Computed values

The etch step (*Si)2(*SiH)SiF + HF(g) → (*Si)2SiF2 + *SiH2 (HF breaking the Si-Si dimer bond) on silicon (100)-(2×1) with a single hydrogen on each dimer atom (surface area of 1.18 nm² per cell) was studied in ωB97M-V//r2SCAN+rVV10 (remark: not checked against measurements), where its ΔE_ads before reaction (negative if bound) equals -0.38 eV and its reaction energy from the separated reactants to the product equals -1.64 eV. Within rev-vdW-DF2//r2SCAN+rVV10, the etch step (*O)2SiF2 + Cl2(g) → (*O)SiClF2 + *OCl (Cl2 breaking the Si-O back bond) on hydroxylated α-quartz SiO2(0001) (9.7 geminal silanols/nm²) (simulation cell of 1.44 nm²) (remark: not checked against measurements) is found to have a ΔE_ads prior to reaction (< 0 when bound) of -0.32 eV.